Calculated properties

Crystal  Symmetry  Theory  Result
K₃PaSe₄  Cmmm, #65  r²SCAN with spin–orbit coupling  spin splitting of the valence band 0.00 meV; VB spin-splitting coefficient α 0.00 eV Å; conduction-band spin splitting 0.00 meV; spin-splitting coefficient αCB 0.00 eV Å
Mg2ZrPd2  Cmmm  r2SCAN meta-GGA  volumetric mass density 6.16 g/cm^3